r2SCAN meta-GGA run on Fe2GeSi in P4/mmm, #123, (110) surface plane, 5.9 Å thick film (remark: doubtful) finished: work function = 4.43 eV
HISS run on Ag2TlAsS4 in I222, (010) surface, 6.8 Å film finished: calculated minimum direct band gap = 2.917 eV